When Se on the Te site (next to 1 Ag and 3 Pt) in Ag3Pt3Te8 (R-3m, no. 166) (1/16 substitution) is calculated with GGA-PBEsol, the near-Fermi-level density of states (DOS, window half-width ≈ 0.4 eV) is 0.525 states/eV per atom.

We ran HSE on the (100) surface of Cs2BaI4 (C2/m) (13.4 Å film) and found that its calculated min. direct gap is 4.702 eV.

We ran r2SCAN+rVV10 on Cr substituting for V in V2MoSi (P42/mmc) (1 in 16) and found that its substitutional energy is 0.51 eV.

When the (10-10) surface of Ge2Ru3Sc3Si (P-62m, no. 189) (6.0 Å thick film) is calculated with SevenNet-0 (machine-learned potential), the surface energy γ is 1.69 J m-2.

When AgSbSe (Pnma, no. 62) is calculated with HSE (remark: doubtful: it includes the strain energy of another functional's geometry), the heat of formation is -0.18 eV per atom.

When a neutral Hf vacancy (site 1 of 3) in Hf3ZrC2N2 (P4mm) (32-atom cell, from the pure elements) is calculated with GGA-PBEsol (remark: doubtful), the formation energy E_f is 7.55 eV.

We ran rVV10 on a nanosheet of Bi3S2SbTe4 (Pm, no. 6) (number of layers: 2) (remark: doubtful) and found that its ionization potential (IP) is 4.97 eV.

When a (010)-oriented slab of Ca2O4V (around 14 Å in thickness, indices relative to the ordered structure's axes) is calculated with r²SCAN, the largest atomic spin magnetic moment is 1.017 μ_B.